First-principles data

monoclinic SnSi₃O₈ (space group C2/m), -2% biaxial strain in the (010) plane; GGA-PBEsol; lattice constant a: 8.405 Å; lattice constant b: 5.753 Å; lattice constant c: 4.272 Å; density: 5.324 g/cm³; mean distance to the nearest neighbour: 1.788 Å; shortest distance from O to its first shell of neighbours: 1.746 Å